Simulation summary

We ran DFT-r2SCAN on TiCoPtCu [Pmmm] and found that its Ti 3d electron count per atom (filled states) is 2.9, its mean energy of the filled titanium 3d states measured from the Fermi level is -2.97 eV, its Co 3d electron count per atom (filled states) is 7.9, its mean energy of the filled cobalt 3d states measured from the Fermi level is -1.97 eV, its Pt 5d electron count per atom (filled states) is 9.0 and its mean energy of the filled platinum 5d states measured from the Fermi level is -4.52 eV.